r²SCAN+SOC predicts that substitutional In on the Al site (site 1 of 3) in Al4IrPt3Y2 (P-4m2) (substituted fraction x = 1/16) has a density of states within about 0.4 eV of the Fermi energy of 0.487 states/eV per atom.
DFT-LDA predicts that Al7Ga6SiSr2 (P1) (widely separated impurity pair) has a density of states within about 0.4 eV of the Fermi energy of 0.302 states/eV per atom.
r²SCAN+rVV10 predicts that 2H-TaSe2 (P63/mmc) has a density of states within about 0.4 eV of the Fermi energy of 0.625 states/eV per atom.
r2SCAN meta-GGA predicts that CdCuO4Zn2 (P3m1) has a density of states within about 0.4 eV of the Fermi energy of 0.242 states/eV per atom, a spin polarization near the Fermi level of -74.02 % and a largest on-site spin moment of 0.633 μB.
DFT-LDA predicts that a neutral Se antisite on the Pt site (site 2 of 5) in Pt5S2Se3Te5 (P3m1) (60-site supercell) has a density of states within about 0.4 eV of the Fermi energy of 0.325 states/eV per atom.
r²SCAN+SOC predicts that ScPdAg (Cmcm) has a density of states within about 0.4 eV of the Fermi energy of 0.456 states/eV per atom.
DFT (PBEsol) predicts that a neutral Ni monovacancy in BNi2Pt (Cmcm) (24-site supercell) has a density of states within about 0.4 eV of the Fermi energy of 0.707 states/eV per atom.
PBEsol+SOC gives S2Se2SnV (P-3m1) a density of states within about 0.4 eV of the Fermi energy of 0.383 states/eV per atom, a largest on-site spin moment of 1.162 μB and a magnitude of the largest atomic orbital magnetic moment of 0.012 μB.
r²SCAN+SOC gives a neutral C vacancy in LaY2AlC (P4/mmm) (40-atom cell) a density of states within about 0.4 eV of the Fermi energy of 0.468 states/eV per atom.
r2SCAN meta-GGA predicts that Ag6Au3Ni2Rh (Cmmm) has a density of states within about 0.4 eV of the Fermi energy of 0.891 states/eV per atom, an arithmetic mean of the Voigt and Reuss shear moduli of 35.01 GPa, a VRH-averaged elastic modulus E of 96.67 GPa, a ΔE_mix vs. P4/mmm Ag2NiAu and P4/mmm Ag2RhAu of 6.635 meV atom⁻¹, a Poisson's ratio from the Hill-averaged bulk and shear moduli of 0.381 and a polycrystalline P-wave velocity of 3.782 km/s.
HSE06 hybrid DFT predicts that substitutional B on the C site (site 2 of 4) in C7Nb2W5 (P-6m2) (14.3% B-doped) has a density of states within about 0.4 eV of the Fermi energy of 0.316 states/eV per atom.
DFT (PBEsol) predicts that a neutral O monovacancy (next to 2 Ru and 1 W) in O4RuW (Cmmm) (24-site supercell) has a density of states within about 0.4 eV of the Fermi energy of 0.482 states/eV per atom.
HSE06 hybrid DFT predicts that IrMg4RhSn2 (P-6m2) has a density of states within about 0.4 eV of the Fermi energy of 0.329 states/eV per atom.
BEEF-vdW predicts that Ge3Si3Ta2W (C2) has a density of states within about 0.4 eV of the Fermi energy of 0.301 states/eV per atom.
HSE06 hybrid DFT gives a neutral C-on-Si antisite (site 1 of 2) in NbTi2Si2C5 (P3m1) (30-atom cell) a density of states within about 0.4 eV of the Fermi energy of 0.222 states/eV per atom.
vdW-DF predicts that substitutional Au on the Nb site in cubic niobium-tin (substituted fraction x = 1/24) has a density of states within about 0.4 eV of the Fermi energy of 0.967 states/eV per atom.
DFT-LDA predicts that Ti substituting for Mo in MoNi5 (F-43m) (1 in 4) has a density of states within about 0.4 eV of the Fermi energy of 0.950 states/eV per atom.
r²SCAN+SOC gives Cd substituting for In in LaNiIn (P31m) (1 in 9) a density of states within about 0.4 eV of the Fermi energy of 0.694 states/eV per atom.
r²SCAN+SOC predicts that substitutional N on the C site in YPt2B2C (yttrium platinum borocarbide) (I4/mmm) (11.1% N-doped) has a density of states within about 0.4 eV of the Fermi energy of 0.286 states/eV per atom.
r²SCAN+rVV10 gives a neutral Y monovacancy (site 3 of 3) in S7Y5 (C2/m) (36-site supercell) a density of states within about 0.4 eV of the Fermi energy of 0.003 states/eV per atom.
rev-vdW-DF2 predicts that a neutral Ru interstitial in Y8Ru (P-62m) (27-atom cell) has a density of states within about 0.4 eV of the Fermi energy of 1.209 states/eV per atom.
rSCAN predicts that Fe9Ge8Re (P-62m) (widely separated impurity pair) has a density of states within about 0.4 eV of the Fermi energy of 0.587 states/eV per atom, a spin polarization near the Fermi level of -5.93 %, a total spin moment per cell of 39.57 μB and a largest on-site spin moment of 2.391 μB.
r2SCAN meta-GGA gives a neutral La vacancy in LaNiAgSi2 (P4/nmm) (30-atom cell) a density of states within about 0.4 eV of the Fermi energy of 0.419 states/eV per atom.
PBEsol+D3(BJ) gives Ag7AuGa2Sb (Cm) a density of states within about 0.4 eV of the Fermi energy of 0.302 states/eV per atom.